HSEsol gives cubic CaGa3 in Pm-3m a theoretical band gap of 0.00 eV.